{"compound": "trigonal Mg1 Se2 Zn1", "space_group": "P3m1, trigonal", "system": "+1.6% biaxial strain in the (0001) plane", "method": "PBEsol+D3(BJ)", "calculated band gap [eV]": 1.7}
{"compound": "monoclinic C1 Hf3 N2", "space_group": "C2/m, monoclinic", "method": "SCAN", "remark": "doubtful: it includes the strain energy of another functional's geometry", "energy relative to the C2/m order with 44% unlike pairs [meV/atom]": -5.046}
{"compound": "orthorhombic B1 Ca1 Cr1 O4", "space_group": "Ccc2, orthorhombic", "method": "PBE+U", "lattice constant a [Å]": 8.412, "lattice constant b [Å]": 16.01, "lattice constant c [Å]": 5.768}
{"compound": "trigonal Ag1 O2 Sc1", "space_group": "P3m1, trigonal", "method": "DFT-PBEsol", "volume [Å³/atom]": 15}